Calculations on the Cu interstitial complexed with Ge substituting for Si (Cu$_\text{i}$–Ge$_\text{Si}$) in low quartz (SiO$_{2}$) (charge 0, spin 1/2, about C1 symmetry, nucleus: Cu with 2 O at 1.93 to 1.98 Å and 1 Ge at 2.33 Å, part of the defect and with the most spin) with HSE06 (remark: transition-metal guests' couplings missed their lab check; this charge is never the stable one; much of the isotropic part may be the PAW potential's error; the orbital term is left out, and may be large) yield a principal ⁶³Cu hyperfine value (smallest in size) of -27.7 MHz, a principal ⁶³Cu hyperfine value (middle in size) of 226 MHz, a principal ⁶³Cu hyperfine value (largest in size) of 276 MHz and a core-polarization part of the isotropic ⁶³Cu hyperfine coupling of -48.0 MHz.